Computed values

Task: estimate the r²SCAN result for P substituting for Si at the coincidence interface of Si-terminated CoSi2(111) with Ru(0001) (most stable site, one solute atom per 0.86 nm², matched at 7:13 surface cells, rotated by 5.2°, Ru strained by 2% and 2%) (remark: an idealized interface, with no sites tried inside the Ru).
Answer: nearest Co neighbor distance of the P solute 2.26 Å, nearest Ru neighbor distance of the P solute 2.35 Å, nearest Si neighbor distance of the P solute 2.89 Å, QTAIM charge of the P solute -0.26 e and Voronoi volume of the P solute 12.7 Å^3